{"compound": "KCaSiO₄H", "space_group": "No. 4", "system": "gap: HSE06, wavelength: 589, thickness: 500", "method": "r2SCAN with spin-orbit coupling, by independent particles and with the shift to HSE06's gap, at long wavelengths", "long-wavelength refractive index (IPA + SOC)": 1.616, "Δn(ω→0) (IPA+SOC)": 0.017}